We ran r2SCAN on TaTi$_2$N$_3$ in Cm and found that its mean distance from the Ti site to its 6 nearest neighbours is 2.173 Å.
When Ta$_2$Ti$_3$CN$_4$ in Cm is calculated with PBEsol, the mean distance from the Ti site to its 6 nearest neighbours is 2.174 Å.